Simulation summary

(10-10) surface of AlN with one NH2 group on each outermost aluminum atom and one hydrogen atom on each outermost nitrogen atom, reaction N-H* + BCl3 → N-BCl2* + HCl (first ligand exchange), 0.93 nm² surface cell
functional: HSE06-D3(BJ)//r2SCAN+rVV10
remark: r2SCAN+rVV10 missed its lab check on barriers; a lower path may exist
energy barrier relative to the adsorbed reactants: 0.25 eV
ΔETS (vs. separated reactants): -1.59 eV
reverse barrier (from an intermediate): 0.24 eV
overall energy barrier including desorption (largest rise from any state to a subsequent one): 1.31 eV